Calculated properties

Task: estimate the PBEsol on r²SCAN geometries result for interstitial vanadium diffusion in hexagonal AlCTa2 (No. 194).
Answer: m_V at the TS 0 μB